First-principles data

[PBEsol] orthorhombic Pt3Ag7 intermetallic in No. 25: bulk modulus = 159 GPa
[Stillinger-Weber (force field)] tetragonal Cd4ZnSeTe4 in No. 119: bulk modulus = 47 GPa
[PBEsol] V3Cr in P4/mmm: bulk modulus = 216 GPa
[PET-OMAD-S (machine-learned potential)] tetragonal MgHf2Zr intermetallic in No. 99: bulk modulus = 76 GPa